Simulation summary

compound, symmetry, functional, result
monoclinic Na₃Er₂TmTe₆ (sodium erbium thulium telluride), "C2/m, #12", r²SCAN+rVV10 shifted to the HSE06 gap, refractive index along c* at a wavelength of 589 nm 2.70; refractive index along the a axis at 589 nm 3.00; index of refraction for b-polarized light (589 nm) 3.00
rhombohedral K₅AuSb₂ (potassium gold antimonide), "R-3m, #166", r²SCAN+rVV10 shifted to the HSE06 gap, refractive index perpendicular to the c axis at 589 nm 2.72; refractive index for 589 nm light polarised parallel to the c-axis 4.41
monoclinic SrZnGe₂O₆, "C2/c, #15", r²SCAN shifted to the HSE06 gap, n(589 nm) at 4° from the a axis 1.72; index of refraction for b-polarized light (589 nm) 1.73; 589 nm index of refraction with vibration direction nearly normal to (001) 1.76
hexagonal Sn₅W₈O₂₂ (tin tungsten oxide), "P6₃/m, #176", r²SCAN+U shifted to the HSE06 gap, refractive index perpendicular to the c axis at 589 nm 2.91; refractive index for 589 nm light polarised parallel to the c-axis 2.93